bare Cu(100), Cl atom (bonded to Mo) of intact adsorbed MoO2Cl2, coverage 0.99 per nm² by r2SCAN+rVV10 (remark: at best metastable, as a reacted form is lower) => internuclear distance of the chlorine-molybdenum bond 2.27 Å, height z (z = 0 at the top heavy atom of the adsorbate-free surface) 4.2 Å
clean Rh(111), Cl atom (bonded to Mo, and to Rh of the surface; one of 2 alike) of intact adsorbed MoOCl4, at a coverage of 1.01/nm² by r2SCAN+rVV10 (remark: at best metastable, as a reacted form is lower) => internuclear distance of the chlorine-molybdenum bond 2.46 Å, d(Cl–Rh_surf) 2.35 Å, height z (z = 0 at the top heavy atom of the adsorbate-free surface) 2.4 Å
bare monoclinic HfO2(-111), Cl atom (bonded to Mo; 4.0 Å above the adsorbate-free surface's top heavy atom) of intact adsorbed MoOCl4, coverage 0.76 per nm² by r2SCAN+rVV10 => internuclear distance of the chlorine-molybdenum bond 2.28 Å